{"compound": "amorphous phase of In-Ga-Zn-O with 2:1:2 cation stoichiometry", "system": "O atom (of a hydroxyl; neighbours Zn at 1.92 Å (which has 4 O), In at 2.46 Å (4 O), In at 2.59 Å (6 O); H at 0.992 Å; 0.99 Å from the defect) at interstitial H (charge -1; as a hydroxyl; nearest metals Zn at 2.5 Å, In at 2.8 Å, In at 3.0 Å, In at 3.1 Å and Zn at 3.2 Å)", "method": "LAK on r²SCAN geometries", "remark": "such values missed their lab check; a learned potential made the glass; metals trap two of the electrons, and in HSE06 such forms are almost never as stable as charge +1", "nuclear quadrupole coupling constant C_Q of ¹⁷O [MHz]": -4.57, "η (EFG)": 0.78}
{"compound": "V_O containing one H in amorphous Ga_1Sn_2Zn_4O_x", "system": "per-site values, averaged", "method": "HSE06 (relaxed in HSE06)", "remark": "a learned potential made the glass; not checked against measurements; the RPA puts such levels lower in energy; some of its traps are shallow in r2SCAN, and may ionise in a larger cell; at some sites another trap is over 1 eV lower", "(+1/-1) level's depth below the conduction band minimum [eV]": -0.29, "depth of the ε(+1/-1) transition level below the CBM, after any downhill hop at each charge [eV]": -0.45}
{"compound": "the aqueous cleavage of the Ti-O bond of Ti(OH)F2-OTi(OH)3 (a cluster model of TiO2) by F⁻", "system": "3 further explicit waters, etchant at 1 mol/L, a path on which the metal first binds the new group", "method": "r²SCAN-D4/SMD//B3LYP-D4", "remark": "this method missed its lab check; the change with temperature is unreliable; the metal has fewer neighbors than in many solids, so may react far more easily than its film; the metal may hold too few waters; ωB97M-V's barriers on metals are below measured ones; forms with a further bridge, which can be much lower, were left out", "log10 of the reaction rate per bond in 1/s from the Eyring equation at 80 °C with 1 M etchant": 8.1}
{"compound": "amorphous SiO2 with 4.1 OH/nm²", "system": "band of the O-H stretch of hydrogen-bonded OH bonded to Si (the 3rd highest in wavenumber of 3 such; one mode per cell) at the reacting site before the step O-H* + (O)2Hf(NEtMe)2* → (O)3Hf(NEtMe)* + HNEtMe (earlier: Hf(NEtMe)4 binds at O-H and loses NEtMe as HNEtMe, then the grafted group loses NEtMe as HNEtMe to another O-H), simulation cell of 1.5 nm²", "method": "r²SCAN+rVV10", "remark": "not checked against measurements; one small patch, and a learned potential made the glass", "per-cell infrared absorption intensity for light polarized normal to the surface [km/mol]": 0.0}
{"compound": "silicon carbodiimide nitride", "space_group": "Aea2", "system": "Pd atom occupying a C lattice site, Δμ_i = 0 for all elements, relative to the elemental phases", "method": "HSE", "remark": "a hybrid suits this metal reservoir poorly; not checked against measurements", "ΔE_f(q = -2) with the Fermi energy at the VBM [eV]": 12.38, "ΔE_f(q = -3) with the Fermi energy at the VBM [eV]": 16.48}
{"compound": "wurtzite AlN", "space_group": "P63mc", "system": "Ca on Al's site, charge 0, spin 1/2, about Cs symmetry, nucleus: Ca with 5 N at 2.18 to 2.91 Å, part of the defect, 2.22 Å from the atom with the most spin", "method": "r²SCAN on HSE06 geometries", "quadrupole coupling constant e²qQ/h of ⁴³Ca [MHz]": -3.75, "atomic spin population (Voronoi partitioning) [electrons]": 0.046}
{"compound": "hydroxylated alpha-phase Al2O3 (0001) with 15.3 × 10¹⁴ bridging OH groups per cm²", "system": "C atom (bonded to 3 H and C; one of 6 alike) of intact adsorbed Al(OiPr)3, adsorbed at a surface density of 0.73 × 10¹⁴ per cm²", "method": "r²SCAN ΔSCF on r²SCAN+rVV10 geometries", "remark": "its lab check passed, but had no case like this", "BE(C 1s) relative to E_vac of the surface prior to adsorption (single-line experimental calibration) [eV]": 289.22}
{"compound": "a-Si3N4 (4.3 F nm⁻², 4.3 NH nm⁻²)", "system": "etch step F2(g) → F (on a further H) + F (on a further N), with the surface's N-H parted, which frees HF (the first reaction of F2 near the Si-N back bond of (*N)3SiF), near the site: one N that starts bonded to Si at 1.74, Si at 1.77 and Si at 1.79 Å, 1.16 nm² cell", "method": "r²SCAN+rVV10", "remark": "not checked against measurements; its edge-sharing tetrahedra may be unusually reactive; one patch of a glass that a learned potential made; one site of one small amorphous model; the surface is metastable, as it has a lower form", "energy of the product state with respect to the non-interacting reactants [eV]": -2.04}